First-principles data

Task: estimate the B2GP-PLYP-D3(BJ)//ωB97X-D3(BJ) result for the gas-phase ion-pair formation e⁻ + Me2S → SMe⁻ + CH3⁺ + e⁻ (parent molecule: dimethyl sulfide) (remark: not checked against measurements).
Answer: thermochemical threshold energy at 0 K 11.04 eV

Task: estimate the HSE06 on r2SCAN geometries result for an O atom (bonded to 2 Ga and 1 Zn; 3.92 Å from the defect) at interstitial H (charge +1; as a hydroxyl; nearest metals Ga at 2.4 Å, In at 2.7 Å, In at 2.7 Å, Ga at 3.0 Å and Zn at 3.3 Å) in amorphous phase of In-Ga-Zn-O with 1:3:2 cation stoichiometry (remark: such values missed their lab check; a learned potential made the glass).
Answer: quadrupole coupling C_Q of ¹⁷O 5.95 MHz

Task: estimate the binary-encounter-Bethe (BEB) theory on Hartree-Fock orbitals with an ωB97M-V threshold result for gaseous CF3CF=CHF (name: (Z)-1,2,3,3,3-pentafluoropropene) (remark: not checked against measurements).
Answer: total electron-impact ionization cross section at 100 eV 9.02 Å², total electron-impact ionization cross section at 200 eV 8.41 Å², total electron-impact ionization cross section at 500 eV 5.62 Å² and total electron-impact ionization cross section at 1000 eV 3.60 Å²

Task: estimate the r2SCAN on a learned potential's geometries result for an additional Cl atom in a-Ti37Al27C36 (average over simulation cells) (remark: a learned potential made the glass).
Answer: mean hop length along the easiest endless path 1.3 Å

Q: What does r2SCAN on r2SCAN+rVV10 geometries give for a free-standing (01-12) film of 8 cation layers cut from α (corundum, R-3c) Al2O3 (indexed on a 4.8 × 4.8 × 13.0 Å cell, with 3 H2O taken up on each face per 24 Å² cell) (remark: not checked against measurements; some molecules are loosely bound and turn easily; sensitive to the arrangement of H)?
A: The magnitude of the difference between its faces' vacuum levels is 0.00 eV.

Q: What does r²SCAN give for H at a vacancy trap on the C sublattice of cubic ZrC (zirconium carbide) (Fm-3m) (nearest neighbors of H: 6 Zr)?
A: The Bader charge of H is -0.74 e and the Bader volume of H is 8.8 Å³.

Task: estimate the rev-vdW-DF2 result for the SiBr2CH3 adsorbate on a Si/Ti-terminated (131) slab of C54-type TiSi2 (bulk axes a < b < c) (remark: this method missed its lab check; some starts fell apart, so it may be short-lived).
Answer: formation energy (against CH4(g), SiH4(g), HBr(g) and H2(g)) -3.68 eV

Q: What does r2SCAN+rVV10 give for Zn-V co-doped wurtzite AlN with 33.3% Zn and 16.7% V on the cation sites (zero stress, one Al24Zn16V8N48 special quasirandom structure (SQS)) (remark: the same calculation in HSE06 missed its lab check)?
A: The computed band gap (counting any defect levels) is 0.22 eV.

Task: estimate the CCSD(T)//PBE0-D3(BJ) result for the gas-phase reaction SiF4(thf) → SiF4 + THF (thf: tetrahydrofuran) (remark: not checked against measurements).
Answer: bond dissociation enthalpy at 298 K 20.2 kJ/mol

Q: What does PBEsol ΔSCF on r2SCAN geometries give for Ge on Si's site next to O on N's site in beta-Si3N4 (P63/m) (charge -1, on the N site with 3 Si at 1.73 Å, atom: Si with 1 O at 1.63 Å and 3 N at 1.73 to 1.74 Å, 1.6 Å from the defect) (remark: such values missed their lab check; the frozen core may make Si's shifts 10 to 20% too large)?
A: The core-level Si 2p binding-energy shift (relative to the perfect crystal) is -0.12 eV.

Q: What does rev-vdW-DF2 on r2SCAN+rVV10 geometries give for one CO molecule in SiO2 (amorphous, Si:OH = 6:1, model formula Si36O75H6) (at the critical doorway of a single cell, a ring made of 7 Si and 7 O, centred 2.08 Å from the nearest atom in the unperturbed glass structure, O–O closest approach of 2.45 Å) (remark: not checked against measurements; the glass is a bond-switching model)?
A: The barrier to permeation (highest point of the easiest path through the glass, relative to the free gas) is 1.04 eV and the barrier to diffusion (highest point of the easiest path through the glass, relative to the lowest site) is 1.30 eV.

Q: What does B2GP-PLYP-D3(BJ)//ωB97X-D3(BJ) give for the gas-phase dissociative electron attachment e⁻ + SiMe2(NCO) → SiMe(NCO)⁻ + CH3 (remark: not checked against measurements)?
A: The thermochemical threshold energy at 0 K is 1.56 eV.